Calculated properties

formula, space group, system, functional, result
CdAs2, I4_122, uniaxial strain ε = -0.8% along [110], DFT-PBEsol, volume 24.5 Å³/atom
Ir2HfTiY, I-4m2, -, DFT-r2SCAN, phonon-limited resistivity at 300 K 55.6 μΩ cm